Simulation summary

Within PET-OMAD-S+D3(BJ) (machine-learned potential), MgGaAlSeS2Te (P1) is found to have a bulk modulus of 39 GPa.

Sn2PbGeSe2Te2 (Pm) was studied in rVV10, where its bulk modulus equals 26 GPa.

Within SevenNet-0 (machine-learned potential), Ta3NbW2 (P4/mmm) is found to have a bulk modulus of 239 GPa.

Within HSE06 hybrid DFT, NbAg4 (I4/m) is found to have a bulk modulus of 119 GPa.

Within DFT (PBEsol), LiZrRuP (F-43m) is found to have a bulk modulus of 167 GPa.

BiSbSTe2 (C2/m) was studied in SevenNet-0+D3(BJ) (machine-learned potential), where its bulk modulus equals 37 GPa.

SrCu3Si2 (P6/mmm) was studied in SevenNet-0 (machine-learned potential), where its bulk modulus equals 106 GPa.

Ti2Pt (I4/mmm) was studied in PET-OMat-S (machine-learned potential), where its bulk modulus equals 152 GPa.

Within PET-OMat-S (machine-learned potential), WNi3Zn2 (P4/mmm) is found to have a bulk modulus of 173 GPa.

Within PET-OMat-S+D3(BJ) (machine-learned potential), ScSb3Se4Te2 (Pm) is found to have a bulk modulus of 37 GPa.

HfZrInAl (P4mm) was studied in HSE06 hybrid DFT, where its bulk modulus equals 107 GPa.

Within rigid-ion Morse (force field), SrCa3O4 (P-43m) is found to have a bulk modulus of 69 GPa.

Within PET-OMat-S+D3(BJ) (machine-learned potential), Ga2AlTe3 (C2/m) is found to have a bulk modulus of 24 GPa.

Li2BaCaAs2 (P-3m1) was studied in DFT-LDA, where its bulk modulus equals 48 GPa.

KCaP (P4/nmm) was studied in DFT (PBEsol), where its bulk modulus equals 26 GPa.

Within PET-OMat-S (machine-learned potential), In4GaN5 (I-4) is found to have a bulk modulus of 127 GPa.